Q: What does r2SCAN+rVV10 give for C4H13Na5O16P2 (space group C2/c)?
A: The mean Bader basin volume (Na) is 8.5 Å³, the mean Bader basin volume (H) is 3.1 Å³, the mean Bader basin volume (C) is 6.4 Å³, the mean Bader basin volume (P) is 2.9 Å³ and the mean Bader basin volume (O) is 17.1 Å³.